| crystal | space group | case | functional | remark | result |
|---|---|---|---|---|---|
| fluorinated (110) surface of rutile GeO$_2$ carrying 5.6 F/nm² in terminal positions and 5.6 F/nm² in bridging positions | - | etch step *GeF + *O + HF(g) + H2O(g) → *GeF-F + *O-H + H2O(g) (HF splitting its H-F bond over GeF and O, with H2O as the proton's relay), 1.07 nm^2 surface supercell | RPBE//r2SCAN+rVV10 | not checked against measurements; sensitive to the slab's thickness | co-adsorption energy of both molecules before reaction (negative if bound) -0.28 eV |
| gas-phase ion-pair dissociation e⁻ + RhO(OH) → Rh(OH)⁺ + O⁻ + e⁻ | - | - | B2GP-PLYP-D3(BJ)//ωB97X-D3(BJ) | not checked against measurements; a ground state's spin is unsure | thermochemical threshold energy at 0 K 11.38 eV |
| amorphous oxide of In and Zn in the atomic ratio 1:1 | - | O atom (neighbours In at 2.11 Å (which has 5 O), In at 2.18 Å (5 O), In at 2.28 Å (5 O), In at 2.46 Å (6 O)), no defects, quench #3, broadening = 1 eV, energy calibrated to expt. ZnO peak | r2SCAN with half a core hole | not checked against measurements; a learned potential made the glass | peak cross-section of the O K-edge absorption (1st of 2 peaks) 1.12 Mb; peak cross-section of the O K-edge absorption (2nd of 2 peaks) 0.30 Mb |
| alpha-quartz silica | - | vacancy-hydrogen pair (V$_{\mathrm{Si}}$–H$_{\mathrm{i}}$), charge 0, spin 1/2, about C1 symmetry, nucleus: O with 1 O at 1.33 Å, part of the defect and with the most spin | PBEsol on HSE06 geometries | - | isotropic ¹⁷O hyperfine coupling a -17.7 MHz; axial ¹⁷O hyperfine coupling b (A∥ = a + 2b) -110 MHz; quadrupole coupling eQVzz/h of ¹⁷O 19.1 MHz; net spin on the atom (in its Voronoi cell) 0.670 electrons |
| sapphire (alumina) | - | carbon atom occupying an aluminum lattice site, charge 0, spin 1/2, about C3 symmetry, nucleus: Al with 6 O at 1.86 to 1.96 Å, 5.72 Å from the atom with the most spin, mean of 3 alike | HSE06 | - | quadrupole coupling eQVzz/h of ²⁷Al 1.85 MHz; field-gradient asymmetry η 0.70; net spin on the atom (in its Voronoi cell) 0.001 electrons |
| isolated neutral Y–Ta atom pair | - | spin treatment: unrestricted, state: lowest found | scalar-relativistic r2SCAN | - | expectation value of S² (0.8 Å apart) 0.00; expectation value of S² (0.9 Å apart) 2.01; expectation value of S² (1 Å apart) 2.01; expectation value of S² (1.1 Å apart) 2.01; expectation value of S² (1.2 Å apart) 2.01; expectation value of S² (1.3 Å apart) 2.01 |
| the aqueous conversion of [Hf(C2H3O2)2(OH)2(H2O)2] (pentagonal bipyramidal, singlet, ligand bound by 3 carboxyl O) to [Hf(C2H3O2)2(OH)2(H2O)3] (capped trigonal prismatic, singlet, ligand bound by 2 carboxyl O) | - | balanced by liquid water; ligand, in any protonation state: acetate | ωB97M-V/SMD//B3LYP-D4 with 12 explicit outer waters and a learned potential's vibrations | not checked against measurements; unsure by about 10 kJ/mol | standard Gibbs energy change at 25 °C 16.0 kJ/mol |
| splitting of Ru(C$_2$H$_5$)(CO)* into co-products Ru(CO)* and C$_2$H$_5$* on the (10-11) face of ruthenium | - | - | r2SCAN+rVV10//rev-vdW-DF2 | this method puts whole depositions too far uphill | reaction energy (each species adsorbed separately) -0.17 eV |
| freestanding (001)-oriented Hf$_{0.5}$Zr$_{0.5}$O$_2$ thin film 6 cation layers thick, cut from the ferroelectric orthorhombic Pca2_1 phase | - | polar axis c, Hf and Zr in alternate planes, 1×2 cell, with 2 × (OH⁻ added on the positive face and H⁺ added on the negative face), doped with 2 N for O and 1 O vacancy per 53 Å² cell, dopants in the outermost cation layer at the polarization's positive face | r2SCAN+rVV10 | not checked against measurements; includes a lasting rearrangement of the host | shortest distance from N to O vacancy 5.02 Å; shortest distance from N to N 3.49 Å; shortest distance from O vacancy to N 4.11 Å; mean change in the bond vectors far from the dopants 0.01 Å |
| freestanding (111)-oriented ZrO$_2$ thin film 5 cation layers thick, cut from the ferroelectric orthorhombic Pca2_1 phase | - | c as the polar axis, H⁺ adsorbed on the negative surface and O exchanged for N on the positive surface, 1 of each per cell of area 46 Å² | r2SCAN+rVV10 | not checked against measurements; sensitive to the arrangement of H; the k-mesh can miss a band edge | electron affinity (from the bulk band edge, polarization's positive face) 2.46 eV; electron affinity (from the bulk band edge, polarization's negative face) 2.05 eV |
| bare TiN(100) | - | surface Ti atom (bonded to H and 5 N; 0.1 Å above the adsorbate-free surface's top heavy atom) beside reacted HBr (split into Br (on Ti) and H (on Ti)), coverage 0.86 per nm² | r2SCAN+rVV10 | other products may be lower | bond length Ti-H 1.75 Å; shortest bond length Ti-N 2.12 Å; longest bond length Ti-N 2.23 Å |
| gas-phase dissociative electron attachment e⁻ + GeHEt3 → GeHEt2⁻ + C2H5 | - | - | PBE0-D3(BJ)//ωB97X-D3(BJ) | not checked against measurements | thermochemical threshold energy at 0 K 1.87 eV |
| the aqueous reaction Si(OH)(CH3)2(OSiH3) + H2O → Si(OH)2(CH3)2 + SiH3(OH) | - | undissociated molecules at 1 mol/L in pure water, no explicit solvent | ωB97M-V/C-PCM//B3LYP-D4 | checked against only a few measurements | Gibbs energy of reaction at 25 °C 7.4 kJ/mol |
| amorphous In2O3 | - | In atom (bonded to 5 O at 2.08 to 2.23 Å) (the higher in coupling of 2 such), defect-free, quenched sample 2 | r2SCAN with semicore states | such values missed their lab check, which had only other elements; a learned potential made the glass | quadrupole coupling C_Q of ¹¹⁵In -151 MHz |
| amorphous Ta2O5 with 4.7 OH per nm² | - | reaction AcOH* → AcOH at a full inhibitor layer of acetic acid (bound by AcOH + OH* → C2H3O2* + H2O; 3.9 per nm²), 1.27 nm² cell | optB88-vdW//r2SCAN+rVV10 | r2SCAN+rVV10 missed its lab check on layers' densities and losses; one patch of a glass that a learned potential made; the slab has a lower form | reaction energy (to the adsorbed products) 0.35 eV; reaction energy (to the separated products) 0.95 eV; desorption energy of the gaseous product 0.60 eV |
| isolated neutral Ar–Rh atom pair | - | spin treatment: unrestricted, state: lowest found | scalar-relativistic r2SCAN | - | net number of unpaired spins (0.25 Å apart) 3; net number of unpaired spins (0.3 Å apart) 3; net number of unpaired spins (0.35 Å apart) 3; net number of unpaired spins (0.4 Å apart) 1; net number of unpaired spins (0.45 Å apart) 1; net number of unpaired spins (0.5 Å apart) 1 |
| O vacancy near the SiO$_2$/GaN interface, polar faces of GaN | - | 3.6 Å from the Ga-face GaN (0001) interface (interface 1) into the amorphous SiO$_2$, bonded to 2 Si, E$_F$ at the GaN VBM, O$_2$-molecule reservoir | HSE06 | one site in one model; a nearby site is lower; a lower state of another sort isn't counted; not converged with the cell's size; not checked against measurements | formation energy (charge +2) 1.26 eV |
| iridium | Fm-3m | Mg_Ir at the 60° 1/2⟨110⟩ dislocation, 1/2⟨110⟩(111) slip system, dislocation line along ⟨110⟩, one defect every 8.1 Å along the dislocation | GGA-PBEsol | - | distance from Mg to its nearest atom (in the bulk) 2.7 Å; Löwdin charge of Mg (in the bulk) 1.16 e |
| a-InGaZnO (In:Ga:Zn = 2:1:1) | - | Zn atom (bonded to 5 O; 2.82 Å from the defect) at interstitial H (charge +1; as a hydroxyl; nearest metals Zn at 2.4 Å, Ga at 2.5 Å, In at 2.7 Å, Zn at 2.8 Å and Ga at 3.1 Å) | LAK on r2SCAN geometries | such values missed their lab check; a learned potential made the glass; the sign means little, as η is near 1 | quadrupole coupling C_Q of ⁶⁷Zn 17.8 MHz |
| wurtzite MgO with 4 Be for Mg in 16 formula units | - | one quasi-random cell, stress-free | LDA | not checked against measurements; the wurtzite cell's phonons weren't tested | energy relative to the rock-salt phase 53.1 meV per formula unit |
| gas-phase dissociation SeCl(NHMe) → Se(NHMe) + Cl | - | - | PBE0-D3(BJ)//ωB97X-D3(BJ) | not checked against measurements | bond dissociation energy at 0 K 2.60 eV |
| tetragonal (P42/nmc) HfO2 with Ca on 3.12% of the cation sites and compensating vacancies on 1.56% of the O sites | - | clamped to the polar phase's (111) plane at +3% biaxial strain, in its own lowest orientation, one quasi-random Hf31CaO63 cell | r2SCAN+rVV10 | this method missed its lab check; the tetragonal cell is distorted, and is tetragonal only on average | energy relative to the polar Pca21 film 14.4 meV per formula unit |
| monoclinic hafnium oxide | - | rhenium atom occupying a hafnium lattice site, ground-state configuration in each charge state | HSE06 | not checked against measurements | relaxation volume (charge +1, Fermi level at the valence band top) -5.4 Å³; relaxation volume (charge +1, Fermi level at the conduction band bottom) -5.4 Å³ |
| one F atom replacing one O atom in amorphous In-Zn oxide (In:Zn atomic ratio 1:5) | - | on a fourfold-coordinated O site with Zn neighbors at 1.93, 1.99, 2.04 and 2.07 Å in the defect-free host | HISS | a learned potential made the glass; not checked against measurements; one site in one model; in a larger cell the conduction band may take its electrons | transition level below conduction band (+1/-1) -1.04 eV |
| amorphous InGaZnO4 of low density (5.53 g/cm³) | - | O atom (bonded to 1 In and 2 Ga; 3.62 Å from the defect) at interstitial H (charge +1; as a hydroxyl; nearest metals Zn at 2.3 Å, Ga at 2.4 Å, Zn at 2.8 Å, Zn at 2.9 Å and Zn at 3.1 Å) | r²SCAN | such values missed their lab check; a learned potential made the glass | quadrupole coupling C_Q of ¹⁷O 4.76 MHz; field-gradient asymmetry η 0.54 |
| Y–Ce co-doped polar o-phase ZrO$_2$ (Pca2_1) with Y on 12.5% and Ce on 6.25% of cation sites, compensated by vacancies on 3.12% of O sites | - | relaxed lattice parameters and positions (zero stress), one Zr$_{26}$Y$_4$Ce$_2$O$_{62}$ SQS, no configurational averaging | GGA-PBEsol | the polar phase is strongly distorted | lattice constant a 5.247 Å; lattice constant b 5.135 Å; lattice constant c 5.130 Å |
| a-InGaZnO (In:Ga:Zn = 2:2:1) | - | O atom (bonded to 3 In at 2.01 to 2.13 Å), non-defective cell, melt-quench realization 1 | r2SCAN with semicore states | such values missed their lab check; a learned potential made the glass | quadrupole coupling C_Q of ¹⁷O 4.52 MHz |
| GaN | P63mc | ordered alloy with Al on 1 of 4 Ga sites, wurtzite structure, neutral Ga3AlN4 cell of symmetry P3m1, Al fills whole (0001) planes, in shear on (10-10) along [-12-10], other stresses relaxed | r²SCAN | - | strain energy (at 21% shear strain) 162.9 meV/atom; strain energy (at 24.5% shear strain) 212.4 meV/atom; strain energy (at 28% shear strain) 263.6 meV/atom; strain energy (at 29.8% shear strain) 288.9 meV/atom; strain energy (at 31.5% shear strain) 313.8 meV/atom |
| In-substituted wurtzite Al$_{0.67}$Sc$_{0.33}$N (12.5% cation-site substitution) | - | zero pressure, single Al$_{26}$Sc$_{16}$In$_6$N$_{48}$ SQS realization, uniform (no nucleation or domain walls) switching through the layered hexagonal structure | LDA | the same calculation in r2SCAN+rVV10 missed its lab check; real films switch at far lower fields | intrinsic coercive field from the path's steepest slope (forward) 11.0 MV/cm; intrinsic coercive field from the path's steepest slope (backward) 10.8 MV/cm |
| gaseous antimony tribromide (SbBr3) | - | Sb atom (bonded to 3 Br), isolated molecule | HSE06 ΔSCF on r2SCAN+rVV10 geometries | its lab check passed, but lacked some of these elements | core-level Sb 3d5/2 binding-energy shift (relative to Sb bonded to 3 H in gaseous SbH3) 1.80 eV |
| beta-silicon nitride | - | nitrogen-on-silicon antisite defect, net magnetization 0 μB (q = -1), 1 μB (q = -2) | HSE06 | such barriers missed their lab check, and real ones can be far lower | classical capture barrier from the configuration-coordinate curves (electron capture at charge -1) 1.22 eV; Marcus capture barrier (electron capture at charge -1) 0.65 eV; classical capture barrier from the configuration-coordinate curves (hole capture at charge -2) 1.19 eV; Marcus capture barrier (hole capture at charge -2) 0.85 eV |
| H-terminated Si(111) with one H per top-layer Si atom | - | etch step (*Si)3SiH + HCl(g) → (*Si)2SiHCl + *SiH (HCl breaking the Si-Si back bond), 1.15 nm^2 surface supercell | r2SCAN+rVV10 | - | Si-Cl distance at the transition state (a bond that the reaction forms) 2.86 Å; Si-H distance at the transition state (a bond that the reaction forms) 1.69 Å; Cl-H distance at the transition state (a bond that the reaction breaks) 2.00 Å; Si-Si distance at the transition state (a bond that the reaction breaks) 2.78 Å; lower bound on the transition state's imaginary frequency 421 cm-1 |